Relaxed structures from a DFT study of these cases:
- a regular C-C bond with added N near the interface of SiO2 on the polar faces of 4H-SiC (model 4)
- a regular C-C bond near the interface of SiO2 on the polar faces of 4H-SiC (model 4)

They can include metastable forms and reference structures, such as a clean host or a free molecule. Learned potentials proposed many of the starting structures, and made any amorphous part.

A periodic cell (C92H8NO62Si118, charge +2, net moment 1 μB), relaxed in r2SCAN:
281
Lattice="11.0972 0 0 -0.4268 11.089 0 -0.2095 -0.4619 25.8273" pbc="T T T"
C 8.882 4.119 0.637
C 10.214 9.21 0.552
C 1.645 0.389 0.704
C 9.737 1.121 0.711
C 6.71 1.915 0.682
C 0.758 3.326 0.707
C 7.177 9.955 0.668
C 4.183 10.664 0.736
C 3.766 2.572 0.822
C 5.921 4.707 0.796
C 2.947 5.53 0.773
C -0.045 6.274 0.755
C 8.046 7.029 0.782
C 5.069 7.731 0.821
C 2.188 8.558 0.751
Si 6.312 0.156 1.251
Si 0.348 1.608 1.339
Si 8.447 2.373 1.29
Si 2.471 3.815 1.35
Si 10.588 4.566 1.336
Si 1.675 6.787 1.298
Si 9.768 7.522 1.304
Si 0.798 9.751 1.307
Si 8.92 10.461 1.253
Si 3.344 0.841 1.371
Si 7.627 5.305 1.367
Si 4.64 6.006 1.361
Si 6.767 8.237 1.378
Si 5.439 3.051 1.511
Si 3.843 8.976 1.512
C 6.354 0.125 3.191
C 0.365 1.594 3.231
C 8.472 2.346 3.207
C 10.603 4.553 3.233
C 1.663 6.787 3.214
C 9.766 7.52 3.213
C 0.798 9.722 3.211
C 8.914 10.459 3.177
C 3.358 0.843 3.262
C 5.478 3.055 3.346
C 2.491 3.809 3.252
C 7.624 5.291 3.258
C 4.657 6.013 3.261
C 6.778 8.253 3.262
C 3.813 8.984 3.345
Si 9.754 1.099 3.839
Si -0.05 6.284 3.846
Si 10.188 9.232 3.847
Si 7.208 9.979 3.847
Si 1.647 0.359 3.866
Si 6.785 1.828 3.884
Si 3.763 2.568 3.912
Si 0.786 3.318 3.869
Si 8.907 4.054 3.871
Si 5.928 4.79 3.912
Si 2.936 5.534 3.864
Si 8.066 7.017 3.872
Si 5.091 7.735 3.914
Si 2.081 8.492 3.884
Si 4.235 10.723 3.895
C 9.753 1.101 5.74
C -0.057 6.281 5.74
C 10.185 9.241 5.739
C 7.204 9.981 5.746
C 1.648 0.364 5.755
C 6.781 1.833 5.775
C 3.776 2.575 5.787
C 0.787 3.318 5.756
C 8.905 4.053 5.759
C 5.925 4.795 5.787
C 2.93 5.54 5.753
C 8.056 7.016 5.76
C 5.076 7.749 5.786
C 2.074 8.499 5.764
C 4.228 10.723 5.777
Si 8.059 0.604 6.404
Si 5.072 1.35 6.419
Si 2.069 2.093 6.4
Si 10.182 2.82 6.396
Si 7.207 3.558 6.411
Si 4.21 4.303 6.398
Si 1.22 5.044 6.377
Si 9.336 5.778 6.384
Si 6.351 6.517 6.411
Si 3.36 7.261 6.395
Si 0.366 8.005 6.384
Si 8.481 8.744 6.384
Si 5.506 9.481 6.404
Si 2.512 10.226 6.391
Si 10.61 10.963 6.381
C -0.056 -0.117 8.276
C 8.058 0.604 8.304
C 5.072 1.348 8.322
C 2.074 2.106 8.293
C 10.181 2.82 8.302
C 7.206 3.559 8.311
C 4.211 4.301 8.284
C 1.218 5.046 8.264
C 9.328 5.777 8.276
C 6.337 6.516 8.297
C 3.357 7.261 8.286
C 0.365 8.009 8.278
C 8.479 8.742 8.28
C 5.506 9.478 8.302
C 2.515 10.231 8.281
Si 1.656 0.38 8.891
Si 9.758 1.093 8.94
Si 6.786 1.835 8.944
Si 3.784 2.587 8.92
Si 0.785 3.337 8.917
Si 8.913 4.058 8.935
Si 5.914 4.787 8.917
Si 2.925 5.528 8.891
Si -0.063 6.273 8.885
Si 8.044 7.012 8.895
Si 5.062 7.755 8.922
Si 2.081 8.505 8.892
Si 10.184 9.252 8.897
Si 7.213 9.971 8.936
Si 4.224 10.7 8.931
C 1.668 0.399 10.765
C 9.759 1.088 10.85
C 6.795 1.829 10.845
C 3.787 2.585 10.829
C 0.774 3.35 10.819
C 8.912 4.062 10.844
C 5.903 4.776 10.809
C 2.919 5.516 10.772
C -0.064 6.278 10.759
C 8.036 7.007 10.765
C 5.057 7.75 10.819
C 2.081 8.509 10.769
C 10.194 9.26 10.779
C 7.219 9.968 10.839
C 4.234 10.686 10.832
Si 1.645 6.777 11.347
Si 9.754 7.523 11.336
Si 3.388 0.848 11.399
Si 0.373 1.616 11.42
Si 5.5 3.043 11.443
Si 2.479 3.8 11.431
Si 7.604 5.285 11.423
Si 4.614 6.017 11.408
Si 6.777 8.242 11.435
Si 0.815 9.769 11.372
Si 6.372 0.1 11.486
Si 8.503 2.338 11.498
Si 10.602 4.601 11.496
Si 3.765 8.962 11.479
Si 8.921 10.444 11.518
C 1.633 6.809 13.181
C 9.732 7.545 13.153
C 0.861 9.87 13.222
C 3.509 0.918 13.31
C 0.386 1.657 13.283
C 7.538 5.265 13.307
C 4.568 5.997 13.283
C 6.779 8.225 13.326
C 6.392 0.081 13.392
C 8.536 2.346 13.423
C 5.51 2.887 13.398
C 2.392 3.883 13.376
C 10.57 4.67 13.506
C 3.748 8.932 13.455
C 8.935 10.418 13.545
N 4.15 2.185 13.815
Si 8.095 7.011 13.836
Si 1.712 0.479 13.894
Si 5.812 4.768 13.933
Si 2.837 5.661 13.903
Si 5.098 7.679 13.942
Si 10.35 9.14 13.949
Si 9.827 1.092 14.017
Si 0.688 3.362 14.017
Si 8.829 4.121 14.043
Si -0.036 6.535 13.957
Si 1.887 8.491 13.955
Si 4.255 10.654 13.992
Si 6.881 1.773 14.058
C 3.437 3.259 14.118
Si 7.166 9.903 14.084
H 3.853 3.772 14.985
C 0.369 8.059 15.174
O 8.438 6.96 15.441
O 1.596 0.578 15.534
O 2.772 5.613 15.528
O 10.101 1.153 15.646
O 0.773 3.094 15.646
O 5.643 4.897 15.558
O 5.374 7.488 15.554
O 4.28 10.608 15.626
O 7.027 1.856 15.673
O 8.573 4.337 15.664
O 6.793 9.824 15.707
Si 0.48 1.575 16.216
H 0.346 8.121 16.255
Si 8.452 5.736 16.516
Si 5.606 6.214 16.548
Si 5.477 10.165 16.645
Si 2.885 5.554 17.152
Si 6.748 1.81 17.267
O 7.042 6.024 17.318
O 9.789 5.729 17.401
O 5.52 2.817 17.54
O 4.303 6.301 17.51
O 6.273 0.318 17.594
O 1.432 6.122 17.584
O 0.578 1.48 17.794
O 3.221 4.109 17.805
O 4.887 9.153 17.782
O 8.026 2.018 18.242
Si -0.047 6.218 18.271
Si 4.467 3.413 18.61
O -0.393 7.772 18.588
O 10.486 10.394 19.145
Si 0.237 0.881 19.258
Si 4.574 9.609 19.328
O 3.93 -0.268 19.437
O 3.716 2.29 19.449
O 5.397 4.298 19.627
O 0.02 5.242 19.577
Si -0.033 8.962 19.628
O 1.571 9 19.748
O 10.125 1.793 19.844
Si 8.506 1.98 19.809
O 5.944 10.006 20.028
O 1.587 0.927 20.145
Si 3.206 0.967 20.179
O 2.235 6.463 20.248
O 4.015 8.361 20.204
O 7.925 3.395 20.393
Si 2.513 8.021 20.629
O 7.954 0.771 20.751
Si 6.431 3.898 20.829
Si 1.067 5.451 20.777
O 8.248 9.279 20.941
O 10.576 8.498 21.104
Si 7.064 10.353 21.095
O 1.799 4.15 21.415
O 5.8 2.606 21.566
O 3.659 1.082 21.742
O 8.568 6.75 21.715
O 6.52 5.152 21.847
Si 9.147 8.259 21.797
O 0.379 6.173 22.053
O 2.129 8.217 22.21
Si 4.576 2.168 22.5
O 6.555 10.081 22.617
Si 7.475 6.104 22.727
O 3.797 3.517 22.947
Si 2.452 4.374 22.901
Si 1.384 7.022 23.032
O 2.612 5.955 23.307
O 6.63 7.374 23.374
O 9.177 8.553 23.41
Si 6.247 8.941 23.724
O 5.205 1.544 23.872
O 8.216 5.173 23.877
O 7.659 2.542 24.047
O 4.641 9.025 23.955
O 2.968 -0.341 24.139
O 0.982 1.431 24.105
O 10.126 3.274 24.088
O 1.495 3.923 24.102
O -0.025 10.057 24.074
O 0.335 7.465 24.191
Si 10.372 8.675 24.504
Si 8.65 3.737 24.559
Si 1.467 0.005 24.666
Si 0.474 2.851 24.68
Si 6.271 2.272 24.844
Si 3.467 9.63 24.864
O 7.037 9.461 25.055
O 5.746 3.837 25.216
O 2.449 8.333 25.205
H 9.536 0.668 25.438
H 2.773 5.078 25.51
H -0.256 5.796 25.487
H 7.798 6.563 25.517
H 3.623 2.121 25.555
H 4.801 7.276 25.555

A periodic cell (C92H8NO62Si118, charge +2, net moment 1 μB), relaxed in r2SCAN:
281
Lattice="11.0972 0 0 -0.4268 11.089 0 -0.2095 -0.4619 25.8273" pbc="T T T"
C 10.216 9.213 0.549
C 8.882 4.122 0.639
C 1.645 0.393 0.704
C 9.737 1.126 0.711
C 6.711 1.92 0.686
C 0.758 3.33 0.706
C 7.177 9.961 0.667
C 4.183 10.668 0.736
C 3.765 2.577 0.822
C 5.92 4.712 0.796
C 2.946 5.535 0.771
C -0.046 6.278 0.754
C 8.044 7.035 0.781
C 5.068 7.737 0.82
C 2.187 8.562 0.751
Si 6.312 0.161 1.252
Si 0.348 1.612 1.338
Si 8.447 2.378 1.292
Si 2.47 3.82 1.349
Si 10.588 4.57 1.335
Si 1.674 6.792 1.297
Si 9.767 7.526 1.303
Si 0.797 9.755 1.307
Si 8.921 10.465 1.251
Si 3.343 0.846 1.371
Si 7.627 5.31 1.365
Si 4.639 6.012 1.36
Si 6.766 8.243 1.377
Si 5.438 3.057 1.511
Si 3.842 8.982 1.513
C 6.35 0.131 3.192
C 0.363 1.599 3.23
C 8.471 2.351 3.208
C 10.602 4.559 3.232
C 1.661 6.794 3.213
C 9.764 7.526 3.212
C 0.795 9.728 3.21
C 8.911 10.464 3.177
C 3.355 0.849 3.262
C 5.475 3.062 3.346
C 2.489 3.815 3.251
C 7.622 5.297 3.256
C 4.655 6.02 3.26
C 6.775 8.26 3.261
C 3.809 8.99 3.345
Si 9.751 1.104 3.839
Si -0.052 6.29 3.845
Si 10.185 9.237 3.846
Si 7.204 9.986 3.848
Si 1.645 0.364 3.866
Si 6.782 1.834 3.883
Si 3.76 2.575 3.911
Si 0.784 3.324 3.867
Si 8.905 4.061 3.869
Si 5.926 4.798 3.91
Si 2.933 5.541 3.863
Si 8.063 7.024 3.87
Si 5.088 7.743 3.913
Si 2.078 8.498 3.884
Si 4.231 10.729 3.896
C 9.748 1.107 5.74
C -0.06 6.288 5.738
C 10.181 9.247 5.739
C 7.197 9.99 5.747
C 1.645 0.369 5.755
C 6.776 1.842 5.773
C 3.773 2.582 5.785
C 0.784 3.324 5.754
C 8.902 4.061 5.757
C 5.922 4.805 5.784
C 2.927 5.547 5.75
C 8.053 7.025 5.757
C 5.071 7.76 5.785
C 2.07 8.506 5.764
C 4.222 10.73 5.778
Si 8.053 0.613 6.403
Si 5.069 1.356 6.417
Si 2.065 2.098 6.398
Si 10.179 2.826 6.392
Si 7.204 3.567 6.406
Si 4.207 4.31 6.393
Si 1.217 5.05 6.375
Si 9.333 5.787 6.382
Si 6.347 6.529 6.406
Si 3.356 7.268 6.394
Si 0.362 8.012 6.385
Si 8.475 8.754 6.382
Si 5.498 9.492 6.409
Si 2.507 10.232 6.395
Si 10.605 10.97 6.38
C -0.063 -0.111 8.274
C 8.047 0.617 8.305
C 5.068 1.355 8.319
C 2.069 2.108 8.289
C 10.176 2.825 8.296
C 7.202 3.571 8.305
C 4.21 4.308 8.278
C 1.216 5.049 8.262
C 9.325 5.788 8.274
C 6.333 6.535 8.289
C 3.353 7.267 8.284
C 0.36 8.015 8.279
C 8.469 8.757 8.276
C 5.492 9.494 8.311
C 2.508 10.234 8.289
Si 1.649 0.383 8.894
Si 9.749 1.1 8.934
Si 6.776 1.852 8.943
Si 3.78 2.59 8.908
Si 0.78 3.338 8.914
Si 8.912 4.067 8.927
Si 5.913 4.807 8.898
Si 2.924 5.533 8.887
Si -0.062 6.278 8.886
Si 8.039 7.026 8.887
Si 5.053 7.769 8.924
Si 2.076 8.504 8.9
Si 10.174 9.258 8.892
Si 7.201 9.986 8.94
Si 4.209 10.717 8.949
C 1.654 0.394 10.769
C 9.742 1.091 10.839
C 3.785 2.59 10.809
C 0.773 3.34 10.81
C 8.915 4.072 10.833
C 5.91 4.812 10.783
C 2.926 5.514 10.761
C -0.056 6.277 10.761
C 8.032 7.027 10.757
C 5.046 7.771 10.822
C 2.076 8.499 10.781
C 10.178 9.262 10.771
C 7.199 9.989 10.845
C 6.779 1.86 10.858
C 4.207 10.716 10.867
Si 9.756 7.521 11.328
Si 3.352 0.88 11.437
Si 0.355 1.604 11.414
Si 5.48 3.106 11.401
Si 2.488 3.795 11.422
Si 7.617 5.305 11.4
Si 4.613 6.035 11.397
Si 1.658 6.756 11.368
Si 6.766 8.259 11.435
Si 0.799 9.753 11.362
Si 6.351 0.13 11.501
Si 8.501 2.352 11.491
Si 10.613 4.594 11.488
Si 3.753 8.982 11.497
Si 8.906 10.447 11.517
C 9.75 7.51 13.145
C 1.697 6.694 13.214
C 0.82 9.768 13.206
C 0.347 1.596 13.273
C 2.485 3.686 13.322
C 7.597 5.294 13.285
C 4.595 6.004 13.273
C 6.77 8.24 13.327
C 6.357 0.141 13.404
C 3.294 0.929 13.363
C 8.563 2.357 13.406
C 5.59 3.016 13.369
C 10.61 4.635 13.491
C 3.733 8.978 13.475
C 8.912 10.404 13.545
Si 8.109 7.037 13.834
Si 1.58 0.355 13.903
Si 5.904 4.888 13.922
Si 2.911 5.451 13.903
Si -0.004 6.484 13.949
Si 9.801 1.082 14.008
C 3.266 2.509 13.992
Si 0.74 3.305 13.97
Si 8.874 4.125 14.033
Si 5.081 7.711 13.95
Si 1.895 8.418 13.956
Si 10.328 9.089 13.96
Si 4.197 10.754 14.026
Si 6.926 1.825 14.06
Si 7.131 9.929 14.08
N 4.632 2.501 14.161
H 2.866 2.346 14.996
C 0.366 8.01 15.172
O 8.429 6.985 15.441
O 1.453 0.447 15.542
O 5.7 4.918 15.53
O 2.838 5.398 15.526
O 10.023 1.171 15.644
O 0.782 3.03 15.611
O 8.598 4.364 15.646
O 5.358 7.496 15.559
O 7.066 1.912 15.672
O 6.755 9.848 15.699
O 4.239 10.656 15.654
Si 0.414 1.54 16.209
H 0.362 8.058 16.254
Si 8.463 5.755 16.51
Si 5.616 6.217 16.543
Si 5.454 10.204 16.648
Si 2.901 5.476 17.144
Si 6.768 1.847 17.264
O 7.053 6.036 17.318
O 9.798 5.742 17.395
O 5.556 2.871 17.549
O 1.448 6.088 17.532
O 4.306 6.255 17.491
O 6.268 0.359 17.584
O 0.537 1.478 17.787
O 4.886 9.172 17.776
O 3.209 4.08 17.896
O 8.044 2.029 18.25
Si -0.016 6.208 18.248
Si 4.498 3.412 18.644
O -0.343 7.766 18.572
O 10.505 10.386 19.152
Si 0.242 0.878 19.26
Si 4.588 9.595 19.332
O 3.938 -0.294 19.46
O 3.799 2.25 19.471
O 0.046 5.232 19.556
Si -0.01 8.953 19.624
O 5.412 4.303 19.664
Si 8.515 1.979 19.82
O 1.592 9.002 19.758
O 10.133 1.781 19.866
O 5.967 9.989 20.014
O 1.607 0.942 20.122
Si 3.225 0.951 20.19
O 2.247 6.459 20.234
O 4.038 8.34 20.203
O 7.936 3.389 20.417
Si 2.531 8.011 20.628
O 7.95 0.769 20.751
Si 1.085 5.442 20.763
Si 6.444 3.89 20.86
O 8.268 9.286 20.942
O -0.511 8.476 21.092
Si 7.073 10.348 21.091
O 1.818 4.144 21.406
O 5.808 2.599 21.593
O 8.568 6.75 21.717
O 3.659 1.068 21.759
Si 9.158 8.255 21.792
O 6.528 5.143 21.878
O 0.393 6.161 22.041
O 2.144 8.206 22.207
Si 4.577 2.155 22.514
O 6.555 10.074 22.609
Si 7.484 6.107 22.741
Si 2.455 4.367 22.9
O 3.792 3.5 22.964
Si 1.392 7.013 23.025
O 2.621 5.948 23.305
O 6.637 7.376 23.387
O 9.187 8.552 23.405
Si 6.25 8.942 23.725
O 5.205 1.532 23.887
O 8.233 5.18 23.89
O 7.656 2.548 24.048
O 4.644 9.026 23.957
O 2.971 -0.34 24.14
O 0.989 1.434 24.105
O 10.122 3.262 24.089
O 1.482 3.931 24.094
O -0.018 10.057 24.071
O 0.341 7.462 24.181
Si 10.38 8.673 24.5
Si 8.652 3.738 24.563
Si 1.471 0.007 24.666
Si 0.474 2.851 24.679
Si 6.271 2.274 24.849
Si 3.469 9.633 24.864
O 7.038 9.474 25.054
O 5.744 3.84 25.217
O 2.45 8.337 25.205
H 9.535 0.674 25.438
H 2.772 5.084 25.507
H -0.256 5.8 25.486
H 7.797 6.569 25.517
H 3.623 2.126 25.555
H 4.8 7.282 25.555

A periodic cell (C92H8NO62Si118, charge +3), relaxed in r2SCAN:
281
Lattice="11.0972 0 0 -0.4268 11.089 0 -0.2095 -0.4619 25.8273" pbc="T T T"
C 10.218 9.207 0.546
C 8.882 4.118 0.636
C 1.646 0.388 0.7
C 9.738 1.123 0.706
C 6.712 1.917 0.684
C 0.759 3.326 0.701
C -0.046 6.274 0.749
C 2.191 8.557 0.744
C 7.179 9.956 0.653
C 4.184 10.664 0.733
C 3.766 2.573 0.818
C 5.922 4.705 0.79
C 2.948 5.53 0.768
C 8.046 7.03 0.777
C 5.067 7.731 0.817
Si 6.311 0.161 1.25
Si 8.921 10.463 1.246
Si 0.348 1.61 1.333
Si 8.447 2.375 1.288
Si 2.468 3.816 1.345
Si 10.587 4.566 1.331
Si 1.672 6.788 1.294
Si 9.767 7.523 1.3
Si 0.794 9.754 1.305
Si 3.342 0.843 1.367
Si 7.628 5.307 1.363
Si 4.637 6.008 1.359
Si 6.765 8.239 1.371
Si 5.436 3.052 1.509
Si 3.843 8.981 1.512
C 6.353 0.127 3.188
C 0.365 1.595 3.226
C 8.473 2.347 3.204
C 2.49 3.81 3.248
C 10.603 4.554 3.229
C 1.662 6.789 3.21
C 9.765 7.519 3.209
C 0.798 9.722 3.207
C 8.913 10.459 3.171
C 3.358 0.845 3.259
C 5.477 3.058 3.343
C 7.622 5.293 3.254
C 4.656 6.014 3.258
C 6.777 8.255 3.256
C 3.812 8.985 3.344
Si 9.753 1.099 3.835
Si -0.049 6.283 3.844
Si 10.187 9.23 3.844
Si 7.208 9.98 3.845
Si 1.647 0.359 3.863
Si 6.786 1.829 3.881
Si 3.764 2.57 3.91
Si 0.786 3.319 3.866
Si 8.908 4.055 3.868
Si 5.929 4.791 3.91
Si 2.937 5.534 3.863
Si 8.065 7.017 3.869
Si 5.092 7.735 3.913
Si 2.081 8.491 3.884
Si 4.235 10.723 3.895
C 9.748 1.103 5.735
C -0.059 6.283 5.738
C 10.181 9.241 5.735
C 7.198 9.985 5.743
C 1.645 0.364 5.753
C 6.777 1.838 5.771
C 3.774 2.578 5.785
C 0.785 3.319 5.753
C 8.902 4.056 5.756
C 5.923 4.799 5.785
C 2.928 5.541 5.751
C 8.052 7.019 5.758
C 5.072 7.753 5.785
C 2.071 8.5 5.764
C 4.223 10.725 5.776
Si 8.055 0.607 6.4
Si 5.071 1.351 6.416
Si 2.068 2.093 6.397
Si 10.18 2.821 6.391
Si 7.206 3.561 6.409
Si 4.211 4.304 6.396
Si 1.22 5.044 6.377
Si 9.335 5.781 6.383
Si 6.349 6.519 6.412
Si 3.359 7.261 6.396
Si 0.363 8.005 6.385
Si 8.476 8.747 6.38
Si 5.501 9.485 6.407
Si 2.508 10.225 6.392
Si 10.604 10.964 6.374
C 11.028 -0.117 8.265
C 8.046 0.611 8.299
C 5.068 1.349 8.317
C 2.07 2.103 8.289
C 10.176 2.821 8.295
C 7.203 3.565 8.308
C 4.212 4.302 8.283
C 1.218 5.045 8.265
C 9.326 5.783 8.276
C 6.332 6.522 8.299
C 3.353 7.261 8.286
C 0.359 8.009 8.278
C 8.467 8.752 8.273
C 5.493 9.485 8.307
C 2.505 10.227 8.284
Si 1.638 0.377 8.881
Si 9.744 1.096 8.932
Si 6.777 1.845 8.943
Si 3.784 2.586 8.911
Si 0.78 3.334 8.912
Si 8.912 4.064 8.931
Si 5.914 4.792 8.92
Si 2.926 5.528 8.891
Si -0.062 6.274 8.889
Si 8.039 7.023 8.89
Si 5.053 7.762 8.928
Si 2.074 8.498 8.899
Si 10.171 9.255 8.889
Si 7.2 9.982 8.938
Si 4.207 10.709 8.938
C 1.637 0.385 10.747
C 9.737 1.09 10.838
C 6.784 1.846 10.847
C 3.792 2.579 10.818
C 0.772 3.337 10.812
C 8.919 4.069 10.836
C 5.914 4.785 10.818
C 2.932 5.51 10.77
C -0.055 6.273 10.766
C 8.034 7.027 10.756
C 5.048 7.763 10.825
C 2.075 8.492 10.78
C 10.172 9.261 10.766
C 7.196 9.986 10.842
C 4.205 10.704 10.853
Si 9.758 7.523 11.33
Si 3.329 0.86 11.388
Si 0.346 1.602 11.41
Si 2.49 3.787 11.401
Si 7.627 5.31 11.409
Si 4.624 6.027 11.414
Si 1.659 6.751 11.373
Si 6.768 8.259 11.438
Si 0.793 9.747 11.355
Si 6.348 0.129 11.491
Si 8.495 2.352 11.492
Si 5.499 3.055 11.458
Si 10.614 4.592 11.498
Si 3.751 8.977 11.492
Si 8.902 10.447 11.517
C 9.77 7.529 13.144
C 1.708 6.681 13.221
C 0.823 9.773 13.196
C 3.275 0.984 13.304
C 0.324 1.597 13.27
C 2.438 3.625 13.339
C 7.647 5.347 13.281
C 4.616 6.017 13.29
C 6.773 8.258 13.329
C 6.343 0.166 13.395
C 8.532 2.377 13.417
C 5.601 3.108 13.428
C 10.62 4.635 13.507
C 3.727 9.002 13.468
C 8.903 10.412 13.543
N 3.277 2.4 13.775
Si 8.133 7.066 13.834
Si 1.574 0.36 13.885
Si 5.979 4.922 13.927
Si 2.94 5.463 13.92
Si 9.781 1.084 14.02
Si 0.71 3.28 14.014
Si 8.873 4.15 14.046
Si 0 6.492 13.961
Si 5.082 7.732 13.957
Si 1.896 8.427 13.956
Si 10.336 9.102 13.959
Si 4.182 10.782 14.004
Si 6.897 1.839 14.073
Si 7.122 9.945 14.082
C 4.4 3.004 14.172
H 4.279 3.572 15.096
C 0.373 8.024 15.173
O 8.443 7.016 15.442
O 1.464 0.436 15.522
O 5.781 5.004 15.542
O 2.85 5.403 15.537
O 10.031 1.166 15.649
O 0.79 3.013 15.637
O 5.346 7.553 15.569
O 4.232 10.737 15.634
O 7.019 1.912 15.682
O 8.586 4.391 15.656
O 6.732 9.884 15.695
Si 0.432 1.515 16.218
H 0.377 8.074 16.255
Si 8.47 5.792 16.52
Si 5.642 6.287 16.563
Si 5.428 10.239 16.644
Si 2.912 5.515 17.163
Si 6.747 1.864 17.285
O 7.077 6.114 17.346
O 9.82 5.756 17.38
O 5.525 2.889 17.534
O 1.459 6.132 17.53
O 4.32 6.289 17.495
O 6.246 0.377 17.6
O 0.553 1.443 17.791
O 4.847 9.2 17.756
O 3.209 4.119 17.915
O 8.024 2.054 18.26
Si -0.007 6.224 18.251
O -0.352 7.772 18.588
Si 4.488 3.429 18.658
O 10.492 10.386 19.177
Si 0.238 0.874 19.273
Si 4.579 9.609 19.325
O 3.934 -0.279 19.468
O 3.785 2.265 19.476
O 0.066 5.229 19.544
Si -0.013 8.956 19.642
O 5.424 4.305 19.667
Si 8.513 1.985 19.828
O 1.59 9.006 19.764
O 10.129 1.791 19.856
O 5.973 9.986 19.989
O 1.599 0.948 20.139
Si 3.216 0.963 20.198
O 2.258 6.462 20.232
O 4.038 8.351 20.195
O 7.941 3.392 20.437
Si 2.535 8.016 20.627
O 7.95 0.766 20.747
Si 1.099 5.44 20.757
Si 6.447 3.891 20.871
O 8.265 9.279 20.94
O -0.508 8.478 21.112
Si 7.07 10.343 21.077
O 1.836 4.145 21.404
O 5.806 2.598 21.597
O 8.568 6.746 21.721
O 3.651 1.076 21.766
Si 9.154 8.253 21.795
O 6.521 5.142 21.89
O 0.4 6.155 22.034
O 2.149 8.206 22.209
Si 4.574 2.157 22.518
O 6.542 10.067 22.595
Si 7.484 6.105 22.744
Si 2.461 4.37 22.901
O 3.798 3.502 22.981
Si 1.393 7.01 23.018
O 2.623 5.95 23.311
O 6.64 7.372 23.396
O 9.177 8.55 23.41
Si 6.249 8.939 23.715
O 5.203 1.526 23.89
O 8.234 5.179 23.894
O 7.657 2.543 24.047
O 4.644 9.015 23.96
O 2.972 -0.345 24.137
O 0.993 1.432 24.102
O 10.122 3.256 24.087
O 1.482 3.933 24.091
O -0.02 10.055 24.07
O 0.341 7.458 24.176
Si 10.38 8.668 24.491
Si 8.653 3.734 24.556
Si 1.471 0.003 24.658
Si 0.476 2.85 24.67
Si 6.272 2.269 24.843
Si 3.47 9.629 24.858
O 7.033 9.484 25.047
O 5.749 3.837 25.217
O 2.445 8.336 25.206
H 9.536 0.672 25.433
H 2.773 5.08 25.504
H -0.254 5.797 25.481
H 7.801 6.561 25.513
H 3.625 2.122 25.551
H 4.798 7.276 25.551
